yttrium chromium oxide Y2CrO6 (space group C2/c, no. 15), electrons in the conduction band / r2SCAN with spin–orbit coupling (remark: The electrons are so heavy that they may hop rather than move in bands, which the calculation assumes) / 300 K Seebeck coefficient when doped to 1e+18 carriers per cubic centimeter: -719 uV/K / 300 K Seebeck coefficient when doped to 1e+19 carriers per cubic centimeter: -521 uV/K / 300 K Seebeck coefficient when doped to 1e+20 carriers per cubic centimeter: -324 uV/K / 300 K Seebeck coefficient when doped to 1e+21 carriers per cubic centimeter: -141 uV/K
La2Mo2O9 (LAMOX) (space group P1, no. 1), hole carriers / HSE06 with spin–orbit coupling (remark: The holes are so heavy that they may hop rather than move in bands, which the calculation assumes) / 300 K Seebeck coefficient when doped to 1e+18 carriers per cubic centimeter: 743 uV/K / 300 K Seebeck coefficient when doped to 1e+19 carriers per cubic centimeter: 545 uV/K / 300 K Seebeck coefficient when doped to 1e+20 carriers per cubic centimeter: 347 uV/K / 300 K Seebeck coefficient when doped to 1e+21 carriers per cubic centimeter: 152 uV/K
body-centered tetragonal niobium dioxide (space group I41/a, no. 88), hole carriers / HSE06 with spin–orbit coupling (remark: The holes are so heavy that they may hop rather than move in bands, which the calculation assumes) / 300 K Seebeck coefficient when doped to 1e+18 carriers per cubic centimeter: 722 uV/K / 300 K Seebeck coefficient when doped to 1e+19 carriers per cubic centimeter: 524 uV/K / 300 K Seebeck coefficient when doped to 1e+20 carriers per cubic centimeter: 330 uV/K / 300 K Seebeck coefficient when doped to 1e+21 carriers per cubic centimeter: 169 uV/K
zinc indium sulfide Zn5In2S8 (space group I-4m2, no. 119), hole carriers / HSE06 with spin–orbit coupling / 300 K Seebeck coefficient when doped to 1e+18 carriers per cubic centimeter: 596 uV/K / 300 K Seebeck coefficient when doped to 1e+19 carriers per cubic centimeter: 401 uV/K / 300 K Seebeck coefficient when doped to 1e+20 carriers per cubic centimeter: 223 uV/K / 300 K Seebeck coefficient when doped to 1e+21 carriers per cubic centimeter: 86 uV/K
bismuth scandium sulfide BiScS3 (space group P21/m, no. 11), electrons in the conduction band / HSE06 with spin–orbit coupling / 300 K Seebeck coefficient when doped to 1e+18 carriers per cubic centimeter: -520 uV/K / 300 K Seebeck coefficient when doped to 1e+19 carriers per cubic centimeter: -324 uV/K / 300 K Seebeck coefficient when doped to 1e+20 carriers per cubic centimeter: -144 uV/K / 300 K Seebeck coefficient when doped to 1e+21 carriers per cubic centimeter: -20 uV/K
Cu2GeHgSe3Te (space group Cm, no. 8), electrons in the conduction band / HSE06 with spin–orbit coupling / 300 K Seebeck coefficient when doped to 1e+18 carriers per cubic centimeter: -161 uV/K / 300 K Seebeck coefficient when doped to 1e+19 carriers per cubic centimeter: -94 uV/K / 300 K Seebeck coefficient when doped to 1e+20 carriers per cubic centimeter: -36 uV/K
CaTiF6 (calcium hexafluorotitanate) (space group Fm-3m, no. 225), hole carriers / r2SCAN with spin–orbit coupling (remark: The holes are so heavy that they may hop rather than move in bands, which the calculation assumes) / 300 K Seebeck coefficient when doped to 1e+18 carriers per cubic centimeter: 839 uV/K / 300 K Seebeck coefficient when doped to 1e+19 carriers per cubic centimeter: 641 uV/K / 300 K Seebeck coefficient when doped to 1e+20 carriers per cubic centimeter: 442 uV/K / 300 K Seebeck coefficient when doped to 1e+21 carriers per cubic centimeter: 243 uV/K
AgBiOS (space group P4/nmm, no. 129), hole carriers / HSE06 with spin–orbit coupling / 300 K Seebeck coefficient when doped to 1e+18 carriers per cubic centimeter: 572 uV/K / 300 K Seebeck coefficient when doped to 1e+19 carriers per cubic centimeter: 375 uV/K / 300 K Seebeck coefficient when doped to 1e+20 carriers per cubic centimeter: 189 uV/K / 300 K Seebeck coefficient when doped to 1e+21 carriers per cubic centimeter: 65 uV/K
rock-salt YP (space group Fm-3m), holes / HSE06 with spin–orbit coupling / 300 K Seebeck coefficient when doped to 1e+18 carriers per cubic centimeter: -9 uV/K / 300 K Seebeck coefficient when doped to 1e+19 carriers per cubic centimeter: -9 uV/K / 300 K Seebeck coefficient when doped to 1e+20 carriers per cubic centimeter: -3 uV/K / 300 K Seebeck coefficient when doped to 1e+21 carriers per cubic centimeter: 18 uV/K
calcium palladium oxide CaPd3O4 (space group Pm-3n, no. 223), hole carriers / r2SCAN with spin–orbit coupling (remark: The undoped crystal's own electrons and holes change the coefficient by 10 μV/K or more up to 10²⁰ per cm³ at 300 K, up to 10²¹ at 600 K and up to 10²¹ at 900 K, and the second set's often at heavier doping and lower temperature too. Those values, of which some even have their sign reversed, hang on the overlap, and on giving electrons and holes the same relaxation time. r2SCAN can close a real gap) / 300 K Seebeck coefficient when doped to 1e+18 carriers per cubic centimeter: -9 uV/K / 300 K Seebeck coefficient when doped to 1e+19 carriers per cubic centimeter: -7 uV/K / 300 K Seebeck coefficient when doped to 1e+20 carriers per cubic centimeter: 18 uV/K / 300 K Seebeck coefficient when doped to 1e+21 carriers per cubic centimeter: 71 uV/K
HfNPZn (space group R-3m, no. 166), electrons in the conduction band / r2SCAN with spin–orbit coupling (remark: The undoped crystal's own electrons and holes change the coefficient by 10 μV/K or more up to 10¹⁹ per cm³ at 600 K and up to 10²⁰ at 900 K, and the second set's often at heavier doping and lower temperature too. Those values, of which some even have their sign reversed, hang on the gap, and on giving electrons and holes the same relaxation time. r2SCAN usually makes a gap too narrow. HSE06 gives these bands a gap of 0.78 eV) / 300 K Seebeck coefficient when doped to 1e+18 carriers per cubic centimeter: -579 uV/K / 300 K Seebeck coefficient when doped to 1e+19 carriers per cubic centimeter: -384 uV/K / 300 K Seebeck coefficient when doped to 1e+20 carriers per cubic centimeter: -192 uV/K / 300 K Seebeck coefficient when doped to 1e+21 carriers per cubic centimeter: -39 uV/K
indium aluminum nitride In3AlN4 (space group Cm, no. 8), electrons in the conduction band / r2SCAN with spin–orbit coupling (remark: The undoped crystal's own electrons and holes change the coefficient by 10 μV/K or more up to 10¹⁸ per cm³ at 900 K, and the second set's often at heavier doping and lower temperature too. Those values hang on the gap, and on giving electrons and holes the same relaxation time. r2SCAN usually makes a gap too narrow. HSE06 gives these bands a gap of 1.42 eV) / 300 K Seebeck coefficient when doped to 1e+18 carriers per cubic centimeter: -215 uV/K / 300 K Seebeck coefficient when doped to 1e+19 carriers per cubic centimeter: -74 uV/K / 300 K Seebeck coefficient when doped to 1e+20 carriers per cubic centimeter: -23 uV/K
calcium titanium oxide CaTi2O5 (space group Pmmn, no. 59), hole carriers / r2SCAN with spin–orbit coupling / 300 K Seebeck coefficient when doped to 1e+18 carriers per cubic centimeter: 717 uV/K / 300 K Seebeck coefficient when doped to 1e+19 carriers per cubic centimeter: 520 uV/K / 300 K Seebeck coefficient when doped to 1e+20 carriers per cubic centimeter: 326 uV/K / 300 K Seebeck coefficient when doped to 1e+21 carriers per cubic centimeter: 162 uV/K
F2O4SeSr2 (space group C2/c, no. 15), hole carriers / HSE06 with spin–orbit coupling / 300 K Seebeck coefficient when doped to 1e+18 carriers per cubic centimeter: 669 uV/K / 300 K Seebeck coefficient when doped to 1e+19 carriers per cubic centimeter: 470 uV/K / 300 K Seebeck coefficient when doped to 1e+20 carriers per cubic centimeter: 272 uV/K / 300 K Seebeck coefficient when doped to 1e+21 carriers per cubic centimeter: 84 uV/K
CuS2ScSeSr (space group Cmcm, no. 63), hole carriers / HSE06 with spin–orbit coupling / 300 K Seebeck coefficient when doped to 1e+18 carriers per cubic centimeter: 462 uV/K / 300 K Seebeck coefficient when doped to 1e+19 carriers per cubic centimeter: 270 uV/K / 300 K Seebeck coefficient when doped to 1e+20 carriers per cubic centimeter: 121 uV/K / 300 K Seebeck coefficient when doped to 1e+21 carriers per cubic centimeter: 52 uV/K
Hf(SeO3)2 (hafnium selenite) (space group P21/c, no. 14), electrons in the conduction band / HSE06 with spin–orbit coupling / 300 K Seebeck coefficient when doped to 1e+18 carriers per cubic centimeter: -535 uV/K / 300 K Seebeck coefficient when doped to 1e+19 carriers per cubic centimeter: -340 uV/K / 300 K Seebeck coefficient when doped to 1e+20 carriers per cubic centimeter: -168 uV/K / 300 K Seebeck coefficient when doped to 1e+21 carriers per cubic centimeter: -65 uV/K
AsCuGa2Se2 (space group I-4m2, no. 119), electrons in the conduction band / r2SCAN with spin–orbit coupling (remark: The undoped crystal's own electrons and holes change the coefficient by 10 μV/K or more up to 10¹⁸ per cm³ at 600 K and up to 10¹⁹ at 900 K, and the second set's often at heavier doping and lower temperature too. Those values hang on the gap, and on giving electrons and holes the same relaxation time. r2SCAN usually makes a gap too narrow. HSE06 gives these bands a gap of 0.82 eV) / 300 K Seebeck coefficient when doped to 1e+18 carriers per cubic centimeter: -137 uV/K / 300 K Seebeck coefficient when doped to 1e+19 carriers per cubic centimeter: -52 uV/K
tantalum antimonide Ta3Sb (space group Pm-3n, no. 223), electrons in the conduction band / HSE06 with spin–orbit coupling / 300 K Seebeck coefficient when doped to 1e+18 carriers per cubic centimeter: -1 uV/K / 300 K Seebeck coefficient when doped to 1e+19 carriers per cubic centimeter: -2 uV/K / 300 K Seebeck coefficient when doped to 1e+20 carriers per cubic centimeter: -5 uV/K / 300 K Seebeck coefficient when doped to 1e+21 carriers per cubic centimeter: -22 uV/K
P4RuSi4 (space group P1, no. 1), electrons in the conduction band / HSE06 with spin–orbit coupling / 300 K Seebeck coefficient when doped to 1e+18 carriers per cubic centimeter: -484 uV/K / 300 K Seebeck coefficient when doped to 1e+19 carriers per cubic centimeter: -291 uV/K / 300 K Seebeck coefficient when doped to 1e+20 carriers per cubic centimeter: -135 uV/K / 300 K Seebeck coefficient when doped to 1e+21 carriers per cubic centimeter: -53 uV/K
AsCaMgPSr (space group Cmc21, no. 36), hole carriers / HSE06 with spin–orbit coupling / 300 K Seebeck coefficient when doped to 1e+18 carriers per cubic centimeter: 439 uV/K / 300 K Seebeck coefficient when doped to 1e+19 carriers per cubic centimeter: 248 uV/K / 300 K Seebeck coefficient when doped to 1e+20 carriers per cubic centimeter: 104 uV/K / 300 K Seebeck coefficient when doped to 1e+21 carriers per cubic centimeter: 40 uV/K
kesterite copper zinc silicon selenide, hole carriers / r2SCAN with spin–orbit coupling (remark: The undoped crystal's own electrons and holes change the coefficient by 10 μV/K or more up to 10¹⁸ per cm³ at 900 K, and the second set's often at heavier doping and lower temperature too. Those values hang on the gap, and on giving electrons and holes the same relaxation time. r2SCAN usually makes a gap too narrow. HSE06 gives these bands a gap of 1.87 eV) / 300 K Seebeck coefficient when doped to 1e+18 carriers per cubic centimeter: 556 uV/K / 300 K Seebeck coefficient when doped to 1e+19 carriers per cubic centimeter: 363 uV/K / 300 K Seebeck coefficient when doped to 1e+20 carriers per cubic centimeter: 194 uV/K / 300 K Seebeck coefficient when doped to 1e+21 carriers per cubic centimeter: 78 uV/K
CsC4O3N2H4I (space group P-1, no. 2), hole carriers / r2SCAN with spin–orbit coupling / 300 K Seebeck coefficient when doped to 1e+18 carriers per cubic centimeter: 692 uV/K / 300 K Seebeck coefficient when doped to 1e+19 carriers per cubic centimeter: 494 uV/K / 300 K Seebeck coefficient when doped to 1e+20 carriers per cubic centimeter: 294 uV/K / 300 K Seebeck coefficient when doped to 1e+21 carriers per cubic centimeter: 84 uV/K
potassium copper zirconium sulfide KCuZrS3 (space group Cmcm, no. 63), hole carriers / HSE06 with spin–orbit coupling / 300 K Seebeck coefficient when doped to 1e+18 carriers per cubic centimeter: 512 uV/K / 300 K Seebeck coefficient when doped to 1e+19 carriers per cubic centimeter: 316 uV/K / 300 K Seebeck coefficient when doped to 1e+20 carriers per cubic centimeter: 133 uV/K / 300 K Seebeck coefficient when doped to 1e+21 carriers per cubic centimeter: 37 uV/K
Zn5SeS4 (space group I-4m2), holes / HSE06 with spin–orbit coupling / 300 K Seebeck coefficient when doped to 1e+18 carriers per cubic centimeter: 494 uV/K / 300 K Seebeck coefficient when doped to 1e+19 carriers per cubic centimeter: 306 uV/K / 300 K Seebeck coefficient when doped to 1e+20 carriers per cubic centimeter: 161 uV/K / 300 K Seebeck coefficient when doped to 1e+21 carriers per cubic centimeter: 63 uV/K